Q: What does r2SCAN give for a near-interface Si dangling bond with two C and one N back-bonds at nitrided SiO<sub>2</sub> on 4H-SiC(11-20) (0.6 Å into the 4H-SiC from interface 1, total charge 0, reaction: Si-H → H in one of that atom's back bonds) (remark: one path at one site in one model; the bonds that change differ from those named; the same calculation in HSE06 missed its lab check)?
A: The ETS − EIS is 3.16 eV, the reverse activation energy is 0.52 eV and the reaction energy (negative = exothermic) is 2.64 eV.

Q: What does RPBE give for an As dangling bond (backed by two Ga and one Al) near the interface of Al2O3 on As-terminated GaAs(001) (1.0 Å into the GaAs from interface 2, the lower As-terminated (001) face of GaAs against Al2O3, total charge 0, reaction: As• + H2 → As-H + H) (remark: one path at one site in one model; the released atom ends up bonded, not free; not checked against measurements)?
A: The ETS − EIS is 0.38 eV.

Q: What does HISS give for an O vacancy near the interface of amorphous HfO2 on amorphous InGaZnO4 (1.5 Å into the amorphous HfO2 from interface 2, total charge +1, reaction: H in the O vacancy → the vacancy + H on a nearby anion) (remark: one path at one site in one model; not checked against measurements)?
A: The ETS − EIS is 1.27 eV, the reverse activation energy is 1.00 eV and the reaction energy (negative = exothermic) is 0.27 eV.

Q: What does HISS give for a Si dangling bond (backed by two Si and one Ge, a model of the Pb1 centre) near the interface of SiO2 on Si0.75Ge0.25(001) strained to Si (1.0 Å into the Si0.75Ge0.25 from interface 1, total charge 0, reaction: Si• + H2O → Si-OH + H) (remark: one path at one site in one model; the released atom ends up bonded, not free; not checked against measurements)?
A: The ETS − EIS is 2.10 eV, the reverse activation energy is 2.11 eV and the reaction energy (negative = exothermic) is -0.01 eV.

Task: estimate the r²SCAN+rVV10 result for an N dangling bond (backed by two Si and one Al) near the interface of Si3N4 on the polar faces of Al0.25Ga0.75N (1.2 Å into the amorphous Si3N4 from interface 1, the metal face, (0001), of Al0.25Ga0.75N against Si3N4, total charge 0, reaction: N• + H2 → N-H + H) (remark: one path at one site in one model; the released atom ends up bonded, not free; an end point may not be fully relaxed; the start is hardly a minimum; not checked against measurements).
Answer: ETS − EIS 0.01 eV and reaction energy (negative = exothermic) -0.56 eV

Q: What does r2SCAN give for a-HfO2/a-InGa3Zn2O8 interface with a nearby oxygen vacancy (2.5 Å into the amorphous InGa3Zn2O8 from interface 1, total charge +2, reaction: H in the O vacancy + H on a nearby anion → the vacancy + H2) (remark: one path at one site in one model; not checked against measurements)?
A: The ETS − EIS is 0.51 eV, the reverse activation energy is 0.12 eV and the reaction energy (negative = exothermic) is 0.39 eV.

Q: What does LC-ωPBE give for a threefold-coordinated Si atom (O_3≡Si•) near the interface of SiO2 on Si(110) (model 2) (3.5 Å into the amorphous SiO2 from interface 1, total charge 0, reaction: Si• + H2 → Si-H + H) (remark: one path at one site in one model; the same calculation in HSE06 missed its lab check)?
A: The ETS − EIS is 0.70 eV, the reverse activation energy is 0.36 eV and the reaction energy (negative = exothermic) is 0.34 eV.

Task: estimate the RPBE result for a near-interface Ga dangling bond with three N back-bonds at Si3N4 on both polar faces of GaN (0.6 Å into the GaN from interface 1, the Ga face, (0001), of GaN against Si3N4, total charge 0, reaction: Ga-H + H′2 → Ga-H′ + HH′) (remark: one path at one site in one model; the H2 is bound to the site; not checked against measurements).
Answer: ETS − EIS 0.78 eV

Q: What does HSE06 give for a-SiO2/a-InGaZnO4 interface with a nearby oxygen vacancy (5.9 Å into the amorphous SiO2 from interface 2, total charge 0, reaction: Si-Si + H2 → Si-H + H-Si) (remark: one path at one site in one model; may include a change elsewhere in the stack; not checked against measurements)?
A: The ETS − EIS is 2.55 eV, the reverse activation energy is 2.05 eV and the reaction energy (negative = exothermic) is 0.50 eV.

Q: What does HISS give for a regular Al-O bond near the interface of Al2O3 on Ge(001) (0.9 Å into the amorphous Al2O3 from interface 1, the upper (001) face of Ge against Al2O3, total charge 0, reaction: Al-O + H2 → Al-H + H-O) (remark: one path at one site in one model; not checked against measurements)?
A: The ETS − EIS is 2.24 eV, the reverse activation energy is 0.10 eV and the reaction energy (negative = exothermic) is 2.14 eV.

Task: estimate the r2SCAN result for a-Al2O3/a-In3GaZn2O8 interface with a nearby oxygen vacancy (1.7 Å into the amorphous In3GaZn2O8 from interface 2, total charge +1, reaction: H in the O vacancy → the vacancy + H on a nearby anion) (remark: one path at one site in one model; not checked against measurements).
Answer: ETS − EIS 1.52 eV, reverse activation energy 1.58 eV and reaction energy (negative = exothermic) -0.07 eV

Task: estimate the HISS result for a regular O atom near the interface of amorphous HfO2 on amorphous In2O3 (4.2 Å into the amorphous In2O3 from interface 2, total charge +1, reaction: O-H → H on another O, sought towards the channel's middle) (remark: one path at one site in one model; an end point may not be fully relaxed; may include a change elsewhere in the stack; the reactants have a lower arrangement; not checked against measurements).
Answer: ETS − EIS 0.43 eV and reaction energy (negative = exothermic) -0.04 eV

Task: estimate the HSE06 result for an O vacancy near the interface of orthorhombic Hf0.5Zr0.5O2(100) on amorphous SiO2 (5.0 Å into the amorphous SiO2 from interface 1, total charge 0, reaction: Si-Si + H2O → Si-OH + H-Si) (remark: one path at one site in one model; may include a change elsewhere in the stack; the start differs between HSE06 and r2SCAN; not checked against measurements).
Answer: ETS − EIS 1.40 eV

Task: estimate the RPBE result for an As dangling bond (backed by three Ga) near the interface of HfO2 on GaAs(110) (1.2 Å into the GaAs from interface 2, the lower (110) face of GaAs against HfO2, total charge 0, reaction: As• + H2 → As-H + H) (remark: one path at one site in one model; the released atom ends up bonded, not free; not checked against measurements).
Answer: ETS − EIS 0.65 eV, reverse activation energy 0.56 eV and reaction energy (negative = exothermic) 0.10 eV

Q: What does HISS give for an O vacancy near the interface of the (001) face of monoclinic HfO2 on amorphous SiO2 (0.7 Å into the monoclinic HfO2 from interface 1, total charge +1, reaction: H in the O vacancy → the vacancy + H on a nearby anion) (remark: one path at one site in one model; not checked against measurements)?
A: The ETS − EIS is 3.63 eV.

Task: estimate the HSE06 result for defect-free O site near the all-amorphous interface of HfO2 on InGaZn4O7 (0.1 Å into the amorphous InGaZn4O7 from interface 2, total charge +1, reaction: O-H → H on another O, sought towards the channel's middle) (remark: one path at one site in one model; not checked against measurements).
Answer: ETS − EIS 0.47 eV, reverse activation energy 0.53 eV and reaction energy (negative = exothermic) -0.06 eV

Task: estimate the r2SCAN result for oxygen vacancy near the Si4O5N2/Si(001) interface (0.3 Å into the amorphous Si4O5N2 from interface 1, total charge 0, reaction: Si-Si + H2O → Si-OH + H-Si) (remark: one path at one site in one model; an end point may not be fully relaxed; more than one step, with one saddle converged; the path dips below its start; not checked against measurements).
Answer: ETS − EIS 0.44 eV

Q: What does r2SCAN give for a-Al2O3/a-InGa3Zn2O8 interface with a nearby oxygen vacancy (0.3 Å into the amorphous InGa3Zn2O8 from interface 1, total charge +2, reaction: H in the O vacancy + H on a nearby anion → the vacancy + H2) (remark: one path at one site in one model; not checked against measurements)?
A: The ETS − EIS is 1.92 eV, the reverse activation energy is 0.60 eV and the reaction energy (negative = exothermic) is 1.32 eV.

Q: What does HSE06 give for a Ge dangling bond (backed by three O) near the interface of GeO2 on Ge(001) (3.7 Å into the amorphous GeO2 from interface 2, total charge 0, reaction: Ge-H + H′2 → Ge-H′ + HH′) (remark: one path at one site in one model; not checked against measurements)?
A: The ETS − EIS is 3.26 eV.

Task: estimate the HSE06 result for a regular Al-O bond near the interface of amorphous Al2O3 on amorphous InGaZn4O7 (2.9 Å into the amorphous Al2O3 from interface 1, total charge 0, reaction: Al-O + H2O → Al-OH + H-O) (remark: one path at one site in one model; the bonds that change differ from those named; more than one step, with one saddle converged; not checked against measurements).
Answer: ETS − EIS 1.17 eV and reverse activation energy 0.79 eV

Q: What does HISS give for a Ge dangling bond (backed by two Si and one Ge) near the interface of SiO2 on relaxed Si0.5Ge0.5(001) (0.9 Å into the Si0.5Ge0.5 from interface 1, total charge +1, reaction: Ge-H + H on an anion → bare Ge + H2) (remark: one path at one site in one model; the reactants have a lower arrangement; the same calculation in HSE06 missed its lab check)?
A: The ETS − EIS is 0.79 eV and the reaction energy (negative = exothermic) is 0.17 eV.

Task: estimate the HSE06 result for defect-free O site near the all-amorphous interface of HfO2 on In3GaZn2O8 (5.5 Å into the amorphous HfO2 from interface 1, total charge +1, reaction: O-H → H on another O, sought towards the channel's middle) (remark: one path at one site in one model; not checked against measurements).
Answer: ETS − EIS 0.31 eV

Task: estimate the r²SCAN+rVV10 result for a regular Si-O bond near the interface of SiO2 on the polar faces of GaN (1.3 Å into the amorphous SiO2 from interface 1, the Ga face, (0001), of GaN against SiO2, total charge 0, reaction: Si-O + H2O → Si-OH + H-O) (remark: one path at one site in one model; an end point may not be fully relaxed; more than one step, with one saddle converged; not checked against measurements).
Answer: ETS − EIS 2.27 eV

Q: What does HSE06 give for a regular As-As bond near the interface of Al2O3 on As-terminated In0.5Ga0.5As(001) (1.2 Å into the In0.5Ga0.5As from interface 1, the upper As-terminated (001) face of In0.5Ga0.5As against Al2O3, total charge 0, reaction: among the atoms of As-As + HF, a step that breaks As-As, Al-O and F-H and forms As-As, As-H, Al-F and Al-F) (remark: one path at one site in one model; a more direct path may be much lower; an end point may not be fully relaxed; not checked against measurements)?
A: The ETS − EIS is 0.28 eV and the reverse activation energy is 1.77 eV.

Q: What does r2SCAN give for an O vacancy near the interface of HfO2 on SiO2 on Si(001) (0.1 Å into the amorphous HfO2 from interface 2, the first interface of SiO2 with HfO2, total charge +1, reaction: H in the O vacancy → the vacancy + H on a nearby anion) (remark: one path at one site in one model; not checked against measurements)?
A: The ETS − EIS is 1.93 eV.

Q: What does HSE06 give for a regular Si-O bond near the interface of HfO2/SiO2 on Si0.75Ge0.25(001) strained to Si (0.5 Å into the amorphous SiO2 from interface 1, the upper (001) face of Si0.75Ge0.25 against SiO2, total charge 0, reaction: Si-O + H2O → Si-OH + H-O) (remark: one path at one site in one model; may include a change elsewhere in the stack; not checked against measurements)?
A: The ETS − EIS is 2.71 eV.

Q: What does HSE06 give for an O vacancy near the interface of amorphous Al2O3 on amorphous SiO2 (1.2 Å into the amorphous Al2O3 from interface 1, total charge +2, reaction: H in the O vacancy + H on a nearby anion → the vacancy + H2) (remark: one path at one site in one model; more than one step, with one saddle converged; the reactants have a lower arrangement; not checked against measurements)?
A: The ETS − EIS is 0.58 eV.